{"formula": "Sc₅Ni₄Au", "sg": "P4/mmm, tetragonal", "xc": "DFT-r2SCAN", "colour CIELAB (L*)": 64, "colour CIELAB (a*)": 5, "colour CIELAB (b*)": -2, "colour CIELAB (C*)": 6}
{"formula": "Ni₃CuGa₂", "sg": "P4/mmm, tetragonal", "xc": "DFT-r2SCAN", "interband ε2 (0.5 eV)": 50, "interband ε2 (0.75 eV)": 29, "interband ε2 (1 eV)": 25, "interband ε2 (1.25 eV)": 20, "interband ε2 (1.5 eV)": 18, "interband ε2 (2 eV)": 13}
{"formula": "YPd₄In", "sg": "F4̄3m, cubic", "xc": "DFT-r2SCAN", "states at the Fermi level per eV per atom of its element (Y 4d)": 0.36, "states at the Fermi level per eV per atom of its element (Pd 4d)": 0.36, "states at the Fermi level per eV per atom of its element (In 5s)": 0.053, "states at the Fermi level per eV per atom of its element (In 5p)": 0.52}
{"formula": "Cs3Au2Br11", "sg": "P21/c", "xc": "r2SCAN+rVV10 shifted to the HSE06 gap", "computed onset above band gap [eV]": 0.12, "onset of direct absorption at 10 per μm [eV]": 2.69, "direct absorption at 589 nm [per μm]": 0.00, "efficiency of an ideal solar cell 0.5 μm thick by direct absorption [%]": 15.7}
{"formula": "CrPt₉Zn₂", "sg": "P4/mmm, tetragonal", "xc": "DFT-r2SCAN", "electrons per atom (filled shells, Cr 3d)": 4.9, "band centre from the Fermi level (filled shells, Cr 3d) [eV]": -2.22, "electrons per atom (filled shells, Pt 5d)": 9.0, "band centre from the Fermi level (filled shells, Pt 5d) [eV]": -3.49, "electrons per atom (filled shells, Zn 3d)": 10, "band centre from the Fermi level (filled shells, Zn 3d) [eV]": -7.16}
{"formula": "Li₂AgGeF₈", "sg": "Cmmm, orthorhombic", "xc": "DFT-r2SCAN", "electrons per atom (filled shells, Ag 4d)": 9.3, "band centre from the valence band top (filled shells, Ag 4d) [eV]": -2.17, "electrons per atom (filled shells, Ge 4s)": 0.5, "band centre from the valence band top (filled shells, Ge 4s) [eV]": -8.36, "electrons per atom (filled shells, Ge 4p)": 0.7, "band centre from the valence band top (filled shells, Ge 4p) [eV]": -5.66}
{"formula": "Sr6Mg3Zn", "sg": "P21/m", "xc": "DFT-r2SCAN", "mean Bader basin volume (Sr) [Å³]": 28.3, "mean Bader basin volume (Mg) [Å³]": 55.5, "mean Bader basin volume (Zn) [Å³]": 52.7}
{"formula": "Zr₆VIr₅", "sg": "Cmmm, orthorhombic", "xc": "DFT-r2SCAN", "computed band gap [eV]": 0.00}
{"formula": "GeVO₄", "sg": "I4̄, tetragonal", "xc": "r2SCAN+U", "elastic constant (C16) [GPa]": 1.2}
{"formula": "La₂Pd₆Sb", "sg": "C2/m, monoclinic", "xc": "DFT-r2SCAN", "quadrupole coupling size (Sb) [MHz]": 43.1, "highest NQR line (Sb) [MHz]": 12.8}
{"formula": "HfZrAl₂", "sg": "P4/mmm, tetragonal", "xc": "DFT-r2SCAN", "unscreened plasma energy of free electrons [eV]": 5.23, "least unscreened plasma energy over polarisations [eV]": 4.85, "lowest plasmon [eV]": 16.65, "sunlight absorbed by an opaque piece [%]": 43, "daylight through a 10 nm film [%]": 29, "width of hyperbolic range [eV]": 0.00}
{"formula": "La₄Mg₃Rh₂", "sg": "P2/m, monoclinic", "xc": "DFT-r2SCAN", "states at the Fermi level [per eV per atom]": 0.63}